{"formula": "SiC", "sg": "P63mc", "case": "Al on Si's site at the double Shockley stacking fault (6,2) on (0001), 4H polytype, Zhdanov numbers counted towards the Si face, charge -1, relative to its hexagonal site in the bulk on the polar fault's lower-energy side", "xc": "PBEsol on rescaled r2SCAN geometries (VASP)", "remark": "not checked against measurements; uncertain by about 0.01 eV from the potential step across the fault", "segregation energy E_seg (negative if favorable) in locally cubic stacking, 0.9 Å from the fault center on the anion-face side [eV]": 0.215, "relative energy of the site with local cubic stacking 1.6 Å from the fault midplane on the cation-face side [eV]": 0.150, "relative energy of the site with local cubic stacking 4.1 Å from the fault midplane on the cation-face side [eV]": 0.078}